First-principles data

P3121 Te(10-10) on C2/c SrSiO3(10-1) | r²SCAN+rVV10 | work of separation W_sep 0.279 J/m2 | shortest film–substrate distance 2.48 Å | interface dipole (ID) 0.0986 eV
Fm-3m Pt(100) on Cmcm ZrGe2(010), coincidence cell 3 | r²SCAN+rVV10 | work of separation W_sep 4.52 J/m2 | shortest film–substrate distance 2.48 Å | ΔΦ (Pt relative to ZrGe2) 2.11 eV
Fm-3m HfC(100) on P63/mmc Ta4AlC3(0001) | r²SCAN+rVV10 | work of separation W_sep 3.47 J/m2 | shortest film–substrate distance 2.33 Å | ΔΦ (HfC relative to Ta4AlC3) -0.770 eV
P4/nmm SnO(001) on P4/nmm WO3(001) | r²SCAN+rVV10 | work of separation W_sep 0.578 J/m2 | shortest film–substrate distance 2.97 Å | interface dipole (ID) -2.27 eV
Pm-3m MgPd(110) on P42/mnm GeO2(110) | r²SCAN+rVV10 (remark: this method failed a lab check: work of separation) | work of separation W_sep 1.71 J/m2
Fm-3m TaC(100) on Fm-3m K2O(111) | r²SCAN+rVV10 (remark: this method failed a lab check: work of separation) | work of separation W_sep 0.405 J/m2
Fm-3m ErAs(100) on Pnma Sb2Se3(100) | r²SCAN+rVV10 (remark: this method failed a lab check: work of separation) | work of separation W_sep 0.478 J/m2
Imma Ca3GeO(110) on Pnma SrZnO2(001), coincidence cell 2 | r²SCAN+rVV10 | work of separation W_sep 2.17 J/m2 | shortest film–substrate distance 2.01 Å | interface dipole (ID) 0.863 eV